1. zinc-blende GaAs [F$\bar{4}$3m, no. 216], point defect W$_{Ga}$, charge +1, spin 1, about Td symmetry, nucleus: As with 4 Ga at 2.45 to 2.46 Å, 4.72 Å from the atom with the most spin, mean of 12 alike: DD-PBE0 on HSE06 geometries (remark: the isotropic part lacks core polarization) isotropic ⁷⁵As hyperfine coupling a 2.31 MHz, axial ⁷⁵As hyperfine coupling b (A∥ = a + 2b) 0.42 MHz